Computed values

Compound, Symmetry, Case, Theory, Remark, Result
the gas-phase ligand exchange Mo(N(CH3)2)4 + SiH2Cl2 → Mo(N(CH3)2)3Cl + SiH2ClN(CH3)2, -, -, transition-state theory with Eckart tunneling on ωB97M-V//ωB97X-D3(BJ), not checked against measurements, log₁₀ of the rate coefficient in cm³ molecule⁻¹ s⁻¹ at 100 °C in the high-pressure limit -19.0; log₁₀ of the rate coefficient in cm³ molecule⁻¹ s⁻¹ at 200 °C in the high-pressure limit -18.3; log₁₀ of the rate coefficient in cm³ molecule⁻¹ s⁻¹ at 300 °C in the high-pressure limit -17.7; log₁₀ of the rate coefficient in cm³ molecule⁻¹ s⁻¹ at 400 °C in the high-pressure limit -17.3
alpha-quartz SiO2, P3221, "C on O's site, net spin 2 μB at charge 0 and 1 μB at charge -1", r²SCAN, -, "generalized coordinate change ΔQ, charge states 0/-1 2.08 amu^½ Å; maximum displacement of any atom between the q = 0 and q = -1 geometries 0.29 Å"
low-density non-crystalline InGaZnO4 (mass density 5.24 g/cm³), -, "O atom (bonded to 1 In and 3 Zn; 3.15 Å from the defect) at interstitial H (charge -1; as a hydroxyl; nearest metals Zn at 2.4 Å, Ga at 2.6 Å, In at 2.6 Å, In at 2.7 Å and Ga at 2.9 Å)", LAK on r²SCAN geometries, "such values missed their lab check; a learned potential made the glass; metals trap two of the electrons, and in HSE06 such forms are almost never as stable as charge +1", ¹⁷O C_Q 1.75 MHz
diamond cubic Si, -, "C_Si-Vac_Si, N↑ − N↓ equivalent to 0 μB at q = 0 and 1 μB at q = -1", HISS, the spin is unsure; may be a broken-symmetry spin state; this method missed its lab check, (−1/0) level relative to the valence band maximum 0.85 eV; (−1/0) level's depth below the conduction band minimum 0.57 eV